DFT results

Formula	System	Functional	Remark	Result
O vacancy close to the o-HfO$_2$(100)/a-Al$_2$O$_3$ heterointerface	2.1 Å inside o-HfO$_2$ from interface #2, site with 3 Hf neighbours	HISS	one site in one model; a metastable level in HSE06; the same calculation in HSE06 missed its lab check	ε(0/-1) above the valence band of orthorhombic-phase HfO$_2$ 6.17 eV; ε(-1/-2) above the valence band of orthorhombic-phase HfO$_2$ 5.88 eV
oxygen interstitial near the interface between orthorhombic HfO$_2$(100) and amorphous SiO$_2$	0.1 Å into the orthorhombic HfO2 from interface 1, bonded to 1 Hf + 1 O at charge +1, bonded to 1 Hf + 1 Si at charge -2	hybrid DFT (HSE06)	one site in one model; a metastable level; this method missed its lab check	ε(0/-1) above the valence band of orthorhombic-phase HfO$_2$ 2.81 eV; depth of the (0/-1) trap level below the conduction band edge of orthorhombic HfO$_2$ 3.22 eV; ε(0/-1) − E$_{VBM}$, a-SiO$_2$ 3.37 eV; trap level (0/-1) below E$_C$ of a-SiO$_2$ 4.10 eV; ε(-1/-2) above the valence band of orthorhombic-phase HfO$_2$ 1.53 eV; depth of the (-1/-2) trap level below the conduction band edge of orthorhombic HfO$_2$ 4.50 eV